Simulation summary

an As dangling bond (backed by two Ga and one As) near the interface of Al2O3 on As-terminated GaAs(001), 1.2 Å into the GaAs from interface 1, the upper As-terminated (001) face of GaAs against Al2O3, total charge 0, reaction: As• + H2 → As-H + H | r²SCAN (remark: one path at one site in one model; a route with other bond changes is lower; the released atom ends up bonded, not free; not checked against measurements) | forward energy barrier 0.73 eV | backward barrier 0.50 eV
diamond cubic elemental silicon [Fd-3m], Fe_i–H_i, μ_tot(q = +1) = 2 μB, μ_tot(q = 0) = 3 μB, q = +1 in a metastable atomic configuration | DD-r²SCAN (remark: such barriers missed their lab check, and real ones can be far lower) | activation barrier for capture of an electron at charge +1, Marcus model 2.30 eV | ΔE_b for hole capture, q = 0 (classical, from potential energy curves along the configuration coordinate) 0.06 eV | hole capture barrier from Marcus theory (initial charge state 0) 0.04 eV
coincidence interface of tetragonal WSi2(110) with Si-terminated 3C-SiC(111), coincidence-site match of 4:9 surface cells, θ = 0.2°, SiC strain -1.7%, -2.5% | r²SCAN+rVV10 (remark: not checked against measurements; an idealized interface) | cleavage energy within the WSi2, with the interfacial WSi2 layer remaining attached 4.54 J/m2
O2 on Se's site in free-standing monolayer 1T-SnSe2 | rev-vdW-DF2 (remark: the same atoms are lower as another defect; such values missed their lab check) | E(2+/0) - E_VBM -0.21 eV | E_CBM - E(2+/0) 0.92 eV | (+2/0) transition level referenced to vacuum -6.38 eV
vacuum-separated HfO2 (-111) slab containing 3 cation layers and constructed from the monoclinic structure (space group P21/c), 4 H2O adsorbed on each surface per 44 Å² cell | r²SCAN+rVV10 (remark: the same calculation in HSE06 missed its lab check; some molecules are loosely bound and turn easily; sensitive to the arrangement of H; the k-mesh can miss a band edge) | bulk-based ionization potential (IP) of the surface with higher E_vac 5.47 eV | bulk-based ionization potential (IP) of the surface with lower E_vac 5.44 eV
clean tungsten (110) surface, reaction Ru(EtCp)(dmpd) → Ru(dmpd)* + EtCp* (Ru(EtCp)(dmpd) = (2,4-dimethylpentadienyl)(ethylcyclopentadienyl)ruthenium), 1.13 nm² periodic slab, gas held at 10 Pa | transition-state theory on rev-vdW-DF2//r²SCAN+rVV10 (remark: this method missed its lab check on sticking probabilities; a higher saddle may lie on the way; crowded by its periodic images; the saddle may be that of another motion) | common logarithm of the rate coefficient for the reverse process (per second) at 250 °C -1.1 | log10 γ (γ = reaction probability per collision) at 250 °C 0.0
MoHBr3 adsorbed on the Mo(110) surface | RPBE//rev-vdW-DF2 (remark: the same calculation in rev-vdW-DF2 missed its lab check; some starts fell apart, so it may be short-lived) | energy of formation from Mo(s), HBr(g) and H2(g) -4.19 eV
interstitial H in amorphous InGaZnO4 of low density (5.53 g/cm³), 168-atom sample no. 2 | DD-PBE0 + transition-state theory with r²SCAN prefactors (remark: a learned potential made the glass; the activation energy is too high, to judge by measurements; the highest saddle's energy is only estimated) | log10 of the defect diffusivity in cm²/s, charge +1, 100 °C -19.5 | log10 of the defect diffusivity in cm²/s, charge +1, 200 °C -15.5 | log10 of the defect diffusivity in cm²/s, charge +1, 300 °C -13.0 | log10 of the defect diffusivity in cm²/s, charge +1, 400 °C -11.3
GaN (wurtzite), Zn content 4.17% and Zr content 4.17% of cation sites, stress-free, single Ga44Zn2Zr2N48 special quasirandom structure, collective polarization reversal through the hexagonal-BN-like intermediate | r²SCAN+rVV10 | transition-state volume per cation 22.53 Å³ | (c/a)_TS 1.418 | calculated bandgap (at the transition state) 1.83 eV
GaAs [F-43m], in biaxial tension in (100), equal strains in the plane, free along its normal | r²SCAN | biaxial modulus in the linear elastic regime 123 GPa
interstitial F in amorphous In-Ga-Zn oxide (In:Ga:Zn = 1:1:2), at a site where it rests at charge -1 as a fluoride ion, with F bonded to Zn at 1.98 Å, Zn at 2.04 Å, In at 2.46 Å, Fermi level at the conduction band minimum, against ½F2 | HISS (remark: a learned potential made the glass; not checked against measurements; one site in one model) | E_f (q = -1) -4.24 eV
fluorinated wurtzite ZnO(10-10), with 11.9 F per nm², ligand transfer F* + HCl → Cl* + HF, which hands Cl to a top Zn atom (originally bonded to 4 F and 1 O), 1.34 nm² cell | r²SCAN+rVV10 (remark: this method missed its lab check on barriers; includes a rearrangement after desorption; the surface is metastable, as it has a lower form) | overall barrier height with desorption, max(E_j − E_i) for state j after state i 0.08 eV
the reaction CCCC* → 2 C2* on Al/Ni-terminated NiAl(110) | rev-vdW-DF2 (remark: not checked against measurements) | ΔE_rxn (species adsorbed separately) -0.64 eV
the gas-phase dissociative electron attachment e⁻ + HfCpMe2 → HfCpMe + CH3⁻ | CCSD(T)//ωB97X-D3(BJ) (remark: not checked against measurements) | 0 K thermochemical threshold energy 3.02 eV
gas-phase reaction MoCl5 + Si(OH)(CH3)(OSiH3)2 → Mo(OSi(CH3)(OSiH3)2)Cl4 + HCl, second reactant: a molecular model of a silanol beside a methyl; surface modeled: a low-k organosilicate | PW6B95-D3(BJ)//ωB97X-D3(BJ) (remark: not checked against measurements) | activation enthalpy at 298 K relative to the separated reactants on the doublet surface -16.7 kJ mol⁻¹
the reaction CH3OH* + O* → CH3O* + OH* on Ru(10-11) | r²SCAN+rVV10//rev-vdW-DF2 (remark: not checked against measurements) | ΔE_rxn (species adsorbed separately) -0.47 eV